## the gas-phase dissociative ionization e⁻ + BCl2(NHtBu) → BCl2⁺ + NHtBu + 2 e⁻
CCSD(T)//ωB97X-D3(BJ) results
remark: not checked against measurements
thermochemical threshold energy at 0 K: 12.92 eV

## electron-impact ion-pair formation from gas-phase LaCl2(NiPr2) yielding LaCl2⁻ and rearranged NiPr2⁺
r2SCAN-D4//ωB97X-D3(BJ) results
remark: not checked against measurements
thermochemical threshold energy at 0 K: 7.07 eV

## gas-phase dissociative ionization e⁻ + MgCl(NMe2) → MgCl + NMe2⁺ (rearranged) + 2 e⁻
CCSD(T)//ωB97X-D3(BJ) results
remark: not checked against measurements
thermochemical threshold energy at 0 K: 8.67 eV

## gas-phase dissociative electron attachment e⁻ + MoCpMe2 → MoCpMe + CH3⁻
CCSD(T)//ωB97X-D3(BJ) results
remark: not checked against measurements; a ground state's spin is unsure
thermochemical threshold energy at 0 K: 2.24 eV